At the r²SCAN level, a zirconium-for-tin substitution in fluorite-type PtSn2 (Fm-3m, cubic) (on 1 of 16 sublattice sites) shows a density of states N(E) averaged over approximately E_F ± 0.4 eV of 0.337 states/eV per atom. According to r²SCAN, a neutral titanium vacancy (site 2 of 2) in C4MoNbTi6 (R3m, rhombohedral) (supercell size: 24 atoms) has a density of states N(E) averaged over approximately E_F ± 0.4 eV of 0.607 states/eV per atom. According to optB88-vdW, a vanadium-for-titanium substitution (site 1 of 2) in titanium trialuminide (TiAl3) (I4/mmm, tetragonal) (12.5% V substitution) has a density of states N(E) averaged over approximately E_F ± 0.4 eV of 0.402 states/eV per atom. According to r2SCAN+SOC, AlAu (Cmcm, orthorhombic) has a density of states N(E) averaged over approximately E_F ± 0.4 eV of 0.242 states/eV per atom. At the WC level, Zn substituting for Sn in Ti3Sn (Pm-3m) (1 in 8) shows a density of states N(E) averaged over approximately E_F ± 0.4 eV of 1.470 states/eV per atom. At the r2SCAN+SOC level, a neutral native calcium interstitial in CaLa2Pd2 (P4/mbm, tetragonal) (supercell size: 30 atoms) shows a density of states N(E) averaged over approximately E_F ± 0.4 eV of 0.830 states/eV per atom. According to HSE06, a neutral zirconium vacancy in Al3CoCu2Sc2Zr (Amm2, orthorhombic) (supercell size: 36 atoms) has a density of states N(E) averaged over approximately E_F ± 0.4 eV of 0.605 states/eV per atom. According to PBEsol+SOC, ordered Hf0.5Ti0.5F3 (Fm-3m, cubic) has a density of states N(E) averaged over approximately E_F ± 0.4 eV of 0.442 states/eV per atom, a maximum spin magnetic moment on a single atom of 1.517 μB and a magnitude of the largest atomic orbital magnetic moment of 0.077 μB. According to AM05, HfW2TiSi4 (Pm) has a density of states N(E) averaged over approximately E_F ± 0.4 eV of 0.448 states/eV per atom. According to HSE06, a neutral Al vacancy (site 1 of 2) in Co4GaAl3 (Pmmm) (32-atom cell) has a density of states N(E) averaged over approximately E_F ± 0.4 eV of 0.158 states/eV per atom. According to AM05, AgCuIrMg3Y3 (P3, trigonal) has a density of states N(E) averaged over approximately E_F ± 0.4 eV of 0.761 states/eV per atom. According to optB88-vdW, Ti2Ru3Ir3Al4 (Imm2) has a density of states N(E) averaged over approximately E_F ± 0.4 eV of 0.265 states/eV per atom. At the r²SCAN level, a fluorine-for-oxygen substitution (3-fold site) in orthorhombic CuO2Sr (on 1 of 16 sublattice sites) shows a density of states N(E) averaged over approximately E_F ± 0.4 eV of 0.216 states/eV per atom. At the r2SCAN+SOC level, a neutral As-on-P antisite in Y8As4P3S (R-3m) (32-atom cell) shows a density of states N(E) averaged over approximately E_F ± 0.4 eV of 0.162 states/eV per atom. At the r²SCAN level, C2LaMnRu (I-4m2, tetragonal) shows a density of states N(E) averaged over approximately E_F ± 0.4 eV of 0.435 states/eV per atom, a spin polarization around the Fermi energy of -21.18 % and a maximum spin magnetic moment on a single atom of 2.706 μB. According to HISS, a sulfur-for-oxygen substitution (4-fold site) in lead(IV) oxide (PbO2) (Pnma, orthorhombic) (12.5% S substitution) (remark: doubtful: the average over energy may be far from the value at the Fermi level itself, and can even change the other way) has a density of states N(E) averaged over approximately E_F ± 0.4 eV of 0.039 states/eV per atom. At the PBEsol level, a selenium-for-carbon substitution (next to 6 Ta) in C2N3Nb3Ta2 (P3m1, trigonal) (on 1 of 8 sublattice sites) shows a density of states N(E) averaged over approximately E_F ± 0.4 eV of 0.396 states/eV per atom. At the r²SCAN level, Lu substituting for Sr in SrCu2O3 (Cmmm) (1 in 6) shows a density of states N(E) averaged over approximately E_F ± 0.4 eV of 0.312 states/eV per atom. At the PBEsol level, a neutral gallium vacancy (14-fold site) in Ga3Rh2Ru (P4/mmm, tetragonal) (supercell size: 24 atoms) shows a density of states N(E) averaged over approximately E_F ± 0.4 eV of 0.517 states/eV per atom. According to LDA, a copper-for-zinc substitution in Sn2Zn (Fm-3m, cubic) (on 1 of 8 sublattice sites) (remark: doubtful) has a density of states N(E) averaged over approximately E_F ± 0.4 eV of 0.313 states/eV per atom. According to PBEsol, an yttrium-for-lanthanum substitution (next to 1 Ga and 7 Zn) in GaLa4Zn3 (R-3m, rhombohedral) (on 1 of 16 sublattice sites) has a density of states N(E) averaged over approximately E_F ± 0.4 eV of 0.908 states/eV per atom. According to N12, a cadmium-for-gallium substitution in GaSi2Ta5 (Fmmm, orthorhombic) (on 1 of 4 sublattice sites) has a density of states N(E) averaged over approximately E_F ± 0.4 eV of 0.325 states/eV per atom. At the PBEsol level, Li substituting for Zn (next to 4 Co and 8 Zn) in MnCoZn2 (P4mm) (1 in 16) (remark: doubtful: it relaxed to a cell whose proportions differ from the given one's by over 8%) shows a density of states N(E) averaged over approximately E_F ± 0.4 eV of 0.583 states/eV per atom, a spin polarization around the Fermi energy of 0.85 %, a total spin magnetic moment of the cell of 0.105 μB and a maximum spin magnetic moment on a single atom of 1.898 μB. At the PBEsol level, a copper-for-palladium substitution (next to 4 Fe and 8 Ni) in FeMnNi4Pd2 (P4/mmm, tetragonal) (12.5% Cu doping, +0.5% biaxial strain in the (001) plane) shows a density of states N(E) averaged over approximately E_F ± 0.4 eV of 0.815 states/eV per atom, a total spin magnetic moment of the cell of 37.64 μB and a maximum spin magnetic moment on a single atom of 3.474 μB. At the GFN1-xTB (tight binding) level, a neutral silicon-on-germanium antisite (site 3 of 7) in ordered Ge1.75Si0.25C (P3m1, trigonal) (supercell size: 36 atoms) shows a density of states N(E) averaged over approximately E_F ± 0.4 eV of 0.170 states/eV per atom. At the PBEsol level, a neutral Xe interstitial in Sr2YS3 (P-3m1) (24-atom cell) shows a density of states N(E) averaged over approximately E_F ± 0.4 eV of 0.241 states/eV per atom. According to HISS, an oxygen-for-fluorine substitution (site 1 of 4) in Au3F8 (P21/c, monoclinic) (6.25% O substitution) has a density of states N(E) averaged over approximately E_F ± 0.4 eV of 0.128 states/eV per atom. According to HSE06+D3(BJ), Mo2NbSe6 (Cm, monoclinic) has a density of states N(E) averaged over approximately E_F ± 0.4 eV of 0.284 states/eV per atom. At the SOGGA level, CeP2Rh2Y (Pc, monoclinic) shows a density of states N(E) averaged over approximately E_F ± 0.4 eV of 1.488 states/eV per atom. According to AM05, P substituting for N in Ba2RhAgN (P4/mmm) (1 in 6) has a density of states N(E) averaged over approximately E_F ± 0.4 eV of 0.426 states/eV per atom. According to r2SCAN+SOC, TiMo3Al12 (Cm) (remark: doubtful: the average over energy may be far from the value at the Fermi level itself, and can even change the other way) has a density of states N(E) averaged over approximately E_F ± 0.4 eV of 0.361 states/eV per atom. According to optPBE-vdW, a neutral Ga vacancy (9-fold site) in SrPt6Ga4 (P-6m2) (33-atom cell) has a density of states N(E) averaged over approximately E_F ± 0.4 eV of 0.302 states/eV per atom.